DFT results

BN in F-43m, #216, beryllium incorporated on the boron sublattice paired with carbon incorporated on the boron sublattice (Be(B)–C(B)), charge 0 by r²SCAN → ⟨q_Bader⟩ over 3 B atoms at 3.4 Å from the defect centre 2.20 e, net atomic charge from Bader analysis for one B atom 3.8 Å from the center of the defect 2.20 e